Simulation summary

HSE06 gives a (010) slab of Mo3Ag [Cmmm] (film 8.7 angstroms in thickness) (remark: doubtful: it includes the strain energy of another functional's geometry) an E_surf of 2.21 J/m2.

PBEsol gives RbDyO2 [R-3m] a mean density of states in a window of roughly ±0.2 eV centred on E_F of 1.261 states/eV per atom, a ⟨v_F⟩ of 0.465 10⁵ m/s, a spin polarisation of the electronic states near the Fermi level of -100 % and a maximum local spin moment of 4.827 Bohr magnetons.